{"compound": "Cd4SnS4Se", "space_group": "R3m", "system": "(11-20) surface plane, film thickness 3.9 Å", "method": "HSE06", "remark": "doubtful: it includes the strain energy of another functional's geometry", "surface energy γ [J m⁻²]": 0.15}
{"compound": "TiSiC2", "space_group": "Pmc21", "system": "(110) surface, 11.4 Å film", "method": "WC", "remark": "doubtful: it includes the strain energy of another functional's geometry", "surface energy γ [J m⁻²]": 1.95}